Sc3YGe [I4/mmm] was studied in DFT (r2SCAN), where its density equals 4.12 g/cm³, its energy above competing phases equals 69 meV/atom, its cohesive energy equals 4.46 eV/atom and its states at Fermi level equals 1.14 per eV per atom.